Computed values

Compound; Symmetry; Case; Method; Result
CGePb₂; R3m; +3.6% shear, axes [0001] and [1-100]; PBE+D3; "density of states at the Fermi energy 0.240 states/eV per atom; energy difference ΔE with respect to the unstrained lattice 2.255 meV per atom; shearing stress (τ) 0.754 GPa"
AgFeInPd; F-43m; pressure: 4 GPa; GGA-PBEsol; "unit cell dimension a 6.280 angstrom; density 10.32 g/cm³; mean distance to the closest neighbouring atom 2.719 angstrom"